First-principles data

transition-state theory on optB88-vdW//r²SCAN+rVV10 predicts that tetrakis(dimethylamido)hafnium adsorbed on a full inhibitor layer of butanethiol (bound by BuSH + OH* → C4H9S* + H2O; 2.7 per nm²), less one molecule per cell, on amorphous TiO2 with 4.1 OH/nm² (1.46 nm² cell) (remark: not checked against measurements; one patch of a glass that a learned potential made; with estimated vibrations) has an Arrhenius E_a for molecular desorption at 250 °C of 1.95 eV, a log10(k_des/s⁻¹) for molecular desorption at 150 °C of -0.2, a log10(k_des/s⁻¹) for molecular desorption at 250 °C of 4.2 and a log10(k_des/s⁻¹) for molecular desorption at 350 °C of 7.2.

RPBE-D3//r²SCAN+rVV10 gives Si2H6 adsorbed on a clean amorphous InGaZnO4 surface (coverage 0.86 per nm², intact) (remark: not checked against measurements; one small patch, and a learned potential made the glass; at best metastable, as a reacted form is lower in r2SCAN+rVV10) an adsorption energy (negative if bound) of -0.82 eV.

r²SCAN+rVV10 gives W(110)-supported Mg2 cluster (lowest flat-lying form) a smallest Mg-Mg separation within the cluster of 3.25 Å, a nearest-neighbor distance to a surface W atom of 2.76 Å, a total Bader charge of the cluster of 2.32 e, a net spin magnetization of the cluster by Hirshfeld partitioning of 0.0 μB and a cluster–support adhesion energy, E_adh (gas-phase cluster fixed in the adsorbed geometry as reference, positive for binding) of 4.78 eV.

HSE06 predicts that tetragonal (P42/nmc) ZrO2 with Nb on 12.5% of the cation sites and N on 6.25% of the anion sites (stress-free, one quasi-random Zr28Nb4O60N4 cell) (remark: the same calculation in r2SCAN+rVV10 missed its lab check; the tetragonal cell is distorted, and is tetragonal only on average) has an orientationally averaged static dielectric constant, clamped cell of 38.4, a lowest eigenvalue of the clamped static dielectric tensor of 19.5, an intermediate principal value of the clamped static dielectric tensor of 45.8 and a largest principal static relative permittivity ε^S of 49.9.

r²SCAN+rVV10 predicts that the band of the Si-Si stretch of SiH2 bonded to Cl and Si (mixed with the motion of the slab's own bonds; one mode per cell) at the reacting site after the step SiH3Cl(g) → SiH2Cl* + H* (at the two atoms of one dimer (bare Si and bare Si)) on clean Si(001)-2×1 (2.4 nm² cell) (remark: the product may have lower forms) has a harmonic vibrational frequency of 459 cm⁻¹.

PBEsol + transition-state theory with r²SCAN vibrations gives Va_{Al} in Al3V [#139] (D022 structure) (remark: the same calculation in r2SCAN missed its lab check on diffusion in compounds) a log10 D_d ∥ c (defect diffusivity in cm²/s, T = 300 °C) of -10.9.

r²SCAN on r²SCAN+rVV10 geometries gives reacted N,N'-dimethylacetamidine (turned into C4H11N2 (with H from the slab, with no bond to the surface)) on (101)-oriented α-cristobalite SiO2 with a single-silanol surface concentration of 4.9 × 10¹⁴ cm⁻² (coverage 0.61 per nm²) (remark: other products may be lower) a change in the vacuum energy level from the adsorbate-free to the adsorbate-covered surface of -0.83 eV.

LAK with a full core hole on r²SCAN geometries gives an O atom (neighbours Ga at 1.83 Å (which has 4 O), Zn at 1.92 Å (4 O), Zn at 1.95 Å (4 O)) in amorphous In-Ga-Zn-O (In:Ga:Zn = 1:1:2) (defect-free, quenched sample 4, 1 eV broadening, energy scale calibrated to ZnO's measured peak) (remark: not checked against measurements; a learned potential made the glass) an O K-edge peak absorption cross section (single peak) of 1.00 Mb.

r²SCAN gives N_{i} in B-Ta2O5 (remark: the spin is unsure; a lower state may be missing) a number of unpaired electrons in the +3 charge state of 0.0, a number of unpaired electrons in the +1 charge state of 0.0, a number of unpaired electrons in the 0 charge state of 1, a number of unpaired electrons in the -1 charge state of 0.0 and a number of unpaired electrons in the -3 charge state of 0.0.

scalar-relativistic CCSD(T) predicts that a free pair of neutral titanium and niobium atoms (lowest electronic state found, relative to the separate atoms) (remark: not checked against measurements) has an energy relative to the separated atoms at R = 0.35 Å of 4238.6 eV, an energy relative to the separated atoms at R = 0.4 Å of 2926.9 eV, an energy relative to the separated atoms at R = 0.45 Å of 2097.5 eV, an energy relative to the separated atoms at R = 0.5 Å of 1543.8 eV, an energy relative to the separated atoms at R = 0.6 Å of 880.7 eV and an energy relative to the separated atoms at R = 0.7 Å of 521.7 eV.

dielectric-dependent range-separated hybrid r²SCAN gives Rh on Mo's site in free-standing monolayer 2H-MoSe2 (remark: such values missed their lab check) a donor level (0/1+) above E_v of 0.91 eV, a donor level (0/1+) below E_c of 1.52 eV, a (+1/0) charge transition level relative to the vacuum level of -5.07 eV, an acceptor level (1-/0) above E_v of 1.81 eV, an acceptor level (1-/0) below E_c of 0.62 eV and a (0/-1) charge transition level relative to the vacuum level of -4.17 eV.

ωB97M-V/SMD//B3LYP-D4 with no outer waters predicts that [Cu(CH5N)(H2O)3]+ in aqueous media (roughly seesaw, singlet, ligand bound by 1 amine N; ligand, in any protonation state: methylamine) has an E(HOMO) of -8.311 eV, a LUMO level (possibly a diffuse orbital) of 0.553 eV, an implicit-solvent free energy of solvation of -256.6 kJ mol⁻¹ and a dipole moment about the center of mass of 2.18 D.